{"formula": "HfZrAs", "sg": "No. 139", "xc": "DFT (r2SCAN)", "E_form [eV per atom]": -0.92}
{"formula": "Ni3RuAl4", "sg": "No. 229", "xc": "DFT (r2SCAN)", "E_form [eV per atom]": -0.71}
{"formula": "HfZrS", "sg": "No. 164", "xc": "DFT (r2SCAN)", "E_form [eV per atom]": -1.10}
{"formula": "pilsenite (Bi4Te3)", "sg": "No. 166", "xc": "rev-vdW-DF2", "E_form [eV per atom]": -0.14}